PBE run on NiGa4Al (I4/mcm) finished: formation energy = -0.21 eV per atom
PBE run on TaNbRu2 (I4/mmm) finished: formation energy = -0.25 eV per atom
PBEsol run on ZrTiSiGe (Pmm2, No. 25) finished: formation energy = -0.61 eV per atom
PBE run on GaSBr (Pmmn, No. 59) (remark: doubtful: it includes the strain energy of another functional's geometry) finished: formation energy = -0.72 eV per atom
PET-MAD-S 1.6 (machine-learned potential) run on Ti₄V₃MoN₄ (Pmm2, No. 25) finished: formation energy = -1.18 eV per atom
PET-OMat-S (machine-learned potential) run on Rb3NbSe4 (I-42m) finished: formation energy = -1.05 eV per atom
PBE run on LuPrSn₆ (P4/mmm, No. 123) finished: formation energy = -0.47 eV per atom
PET-MAD-S 1.6 (machine-learned potential) run on SnCdS2 (P4/mmm) finished: formation energy = -0.55 eV per atom
PET-OMat-S (machine-learned potential) run on K₂MgZnH₆ (Fm-3m, No. 225) finished: formation energy = -0.17 eV per atom
PBE run on AsAlNSb (P3m1) finished: formation energy = 0.32 eV per atom
revPBE run on CoNi₄Si₁₀ (R-3m, No. 166) finished: formation energy = -0.33 eV per atom
PBE run on Ga₃P₂As (Imm2, No. 44) finished: formation energy = -0.42 eV per atom